## iron cobalt boride FeCoB₂ [Pmc2₁]
r2SCAN results
remark: metallic, and in good metals electrons carry most of the heat
bulk-to-shear modulus ratio: 1.80
longitudinal wave velocity: 8.16 km/s
vt: 4.61 km/s
average speed of sound: 5.13 km/s
Debye temperature (ΘD): 771 K
minimum lattice contribution to the thermal conductivity: 2.5 W m⁻¹ K⁻¹